r²SCAN on HSE06 geometries run on zinc-blende InP [F-43m], P on In's site next to P on In's site, charge +1, spin 1/2, about C1 symmetry, nucleus: In with 4 P at 2.54 to 2.67 Å, 2.55 Å from the atom with the most spin (remark: this charge is never the stable one; the isotropic part lacks core polarization; in a test radical the isotropic part was over 25% off the all-electron value) finished: isotropic ¹¹⁵In hyperfine coupling a = 178 MHz, axial ¹¹⁵In hyperfine coupling b (A∥ = a + 2b) = 10.0 MHz
r²SCAN on HSE06 geometries run on bixbyite indium oxide, Os at the In position, charge +2, spin 3/2, on the In site with 6 O at a mean 2.18 Å, about S6 symmetry, nucleus: In with 6 O at 2.10 to 2.33 Å, 3.37 Å from the atom with the most spin, mean of 6 alike (remark: the isotropic part lacks core polarization) finished: isotropic ¹¹⁵In hyperfine coupling a = 70.2 MHz, axial ¹¹⁵In hyperfine coupling b (A∥ = a + 2b) = 2.87 MHz
PBEsol on HSE06 geometries run on IGZO (InGaZnO4) [P2/m], W at the In position next to Li at the Zn position, Ga and Zn ordered in rows, charge 0, spin 1, on the In site with 6 O at a mean 2.19 Å, about C1 symmetry, nucleus: In with 6 O at 2.14 to 2.23 Å, 3.33 Å from the atom with the most spin, mean of 2 alike (remark: sensitive to the k-mesh; the isotropic part lacks core polarization) finished: isotropic ¹¹⁵In hyperfine coupling a = 369 MHz, axial ¹¹⁵In hyperfine coupling b (A∥ = a + 2b) = 2.85 MHz
PBEsol on HSE06 geometries run on diamond cubic silicon [Fd-3m], Pt substitutional next to an In substitutional, charge 0, spin 1/2, about Cs symmetry, nucleus: In with 3 Si at 2.54 to 2.55 Å and 1 Pt at 2.63 Å, part of the defect, 3.95 Å from the atom with the most spin (remark: the isotropic part lacks core polarization) finished: isotropic ¹¹⁵In hyperfine coupling a = -42.2 MHz, axial ¹¹⁵In hyperfine coupling b (A∥ = a + 2b) = 8.59 MHz